| formula | symmetry | case | method | remark | result |
|---|---|---|---|---|---|
| Mg3Te2Se | Immm | - | GGA-PBEsol | - | lowest optical phonon frequency at Γ (imaginary shown as negative) 66.86 cm⁻¹ |
| MoZn3O6 | R-3 | - | HSE | - | lowest optical phonon frequency at Γ (imaginary shown as negative) -131.9 cm⁻¹ |
| CdNa2KH5 | Immm | fixed KNa2MgH5 cell | GGA-PBEsol | - | lowest optical phonon frequency at Γ (imaginary shown as negative) 70.23 cm⁻¹; direction-averaged optical dielectric constant 4.372; directionally averaged long-wavelength refractive index 2.091 |
| SiC | Cmmm | at 3 GPa | PET-MAD-S 1.6+D3(BJ) (machine-learned potential) | - | lowest optical phonon frequency at Γ (imaginary shown as negative) 277.0 cm⁻¹ |
| VNO5 | P4/nmm | - | rVV10 | - | lowest optical phonon frequency at Γ (imaginary shown as negative) -146.0 cm⁻¹ |
| HgGa2SnAs4 | I-42m | - | GGA-PBEsol | - | lowest optical phonon frequency at Γ (imaginary shown as negative) 41.37 cm⁻¹; average lattice thermal conductivity at room temperature 4.825 W/(m·K); c-axis lattice thermal conductivity at room temperature 4.186 W/(m·K); κl,avg (300 K, no isotope scattering) 4.871 W/(m·K) |
| Cu2ScLaO2Te2 | P4mm | fixed YScCu2O2Te2 cell | MACE-MPA-0 (machine-learned potential) | - | lowest optical phonon frequency at Γ (imaginary shown as negative) 50.17 cm⁻¹ |
| HgCdS2 | P3m1 | - | PET-OMAD-S (machine-learned potential) | - | lowest optical phonon frequency at Γ (imaginary shown as negative) 28.79 cm⁻¹ |
| MnAgO2 | C2/m | +2% (100) biaxial strain | HSE | not the ground state | lowest optical phonon frequency at Γ (imaginary shown as negative) 85.64 cm⁻¹ |
| PbHfGe2O8 | C2/m | - | PET-OMAD-S (machine-learned potential) | - | lowest optical phonon frequency at Γ (imaginary shown as negative) 70.25 cm⁻¹; average lattice thermal conductivity at room temperature 10.80 W/(m·K); κl,avg (300 K, no isotope scattering) 10.87 W/(m·K) |
| BiZrLi | P4/nmm | fixed ScZrBi cell | r²SCAN | - | lowest optical phonon frequency at Γ (imaginary shown as negative) -47.05 cm⁻¹ |
| MgSrNI | P63mc | - | r²SCAN | - | lowest optical phonon frequency at Γ (imaginary shown as negative) 28.64 cm⁻¹ |
| Ir2Ti2Eu | I4/mmm | - | r²SCAN | - | lowest optical phonon frequency at Γ (imaginary shown as negative) 89.09 cm⁻¹ |
| ZrGeO4 | I41md | - | HSE | - | lowest optical phonon frequency at Γ (imaginary shown as negative) 57.04 cm⁻¹ |
| SrNa4P2 | R-3m | - | PET-MAD-S 1.6 (machine-learned potential) | - | lowest optical phonon frequency at Γ (imaginary shown as negative) 83.89 cm⁻¹ |
| AuLiO2 | Cmcm | - | GGA-PBEsol | - | lowest optical phonon frequency at Γ (imaginary shown as negative) -179.0 cm⁻¹; direction-averaged optical dielectric constant 5.128; directionally averaged long-wavelength refractive index 2.264 |